Computed values

SG4 gives Ag2K2GeSe4 in Fddd a calculated smallest direct gap of 1.155 eV. SCAN+rVV10 gives the (11-20) Cd3MgSTe3 surface in R3m (11.2-Å-thick slab) a calculated smallest direct gap of 1.734 eV. HSE predicts that the (11-20) ordered Sn0.8Ge0.2Te surface in R-3m (8.8-Å-thick slab) (remark: doubtful) has a calculated smallest direct gap of 0.913 eV. HSE12 predicts that BiSrO2Br in P2_1/m has a calculated smallest direct gap of 5.328 eV. HISS gives the (11-20) surface of ZnAlPS in R3m (9.6 Å film) a calculated smallest direct gap of 3.079 eV. GGA-PBEsol predicts that CaYCuTe3 in P21/m has a calculated smallest direct gap of 0.296 eV. r²SCAN gives the (001) TiAl2PbO6 surface in C2/c (11.1-Å-thick slab) a calculated smallest direct gap of 2.874 eV. HSE gives the (10-11) hexagonal yttria surface in P-3m1 (22.1-Å-thick slab) a calculated smallest direct gap of 1.389 eV. Measurements on bulk Y2O3 (Ia-3) find a band gap of 5.6 eV (approximate). DFT-LDA gives the (001) PdCs2H2 surface in Pnnm (13.6-Å-thick slab) a calculated smallest direct gap of 1.694 eV. HSEsol predicts that a slab model of the (001) surface of CdCa2O3 (~10 Å slab cut parallel to {110} of the cubic parent structure, with Mg occupying the outermost Ca sites) has a calculated smallest direct gap of 2.322 eV. HISS gives a slab model of the (110) surface of ordered Rb0.2K0.8F (~11 Å slab cut parallel to {321} of the cubic parent structure, with Cs occupying the outermost K sites) a calculated smallest direct gap of 6.744 eV. MGGAC predicts that the (010) surface of Ga3NAsSb in Cm (7.6 Å film) has a calculated smallest direct gap of 1.874 eV.